Calculated properties

ordered Sn₀.₅Ge₀.₅O₂ in Pmmm / rigid-ion Morse (force field) / volume 10.7 Å³/atom
Nb5 Ru3 in Cmmm / DFT-r2SCAN / volume 16.2 Å³/atom